Computed values

TASK on r2SCAN+rVV10 geometries predicts that substitutionally doped 2H-WS2 (P63/mmc, Cl on S, site fraction 6.25%, N_Cl = 2.3×10²¹ cm⁻³) (bulk layered crystal, periodic array of neutral dopants, at the undoped r2SCAN+rVV10 lattice, no spin-orbit coupling) (remark: not checked against measurements; its carriers are neither clearly free nor bound; the conduction band edge is ill-defined) has a shift on doping of the fourth-lowest level into which the conduction band edge splits of 0.095 eV and a spectral weight of the fourth-lowest level into which the conduction band edge splits of 9 %.
r2SCAN+rVV10 gives CF2 adsorbed on amorphous Si2N2O with 1.7 NH2, 3.4 OH and 3.4 NH per nm² (coverage 0.85 per nm², intact) (remark: one small patch, and a learned potential made the glass; the surface is metastable, as it has a lower form; at best metastable, as a reacted form is lower in r2SCAN+rVV10) a shortest bond from adsorbate C to surface N of 1.59 Å, a shortest hydrogen bond (O-H···F, from the surface's H to the acceptor) of 1.99 Å and a largest change in C-F bond length on adsorption of 0.102 Å.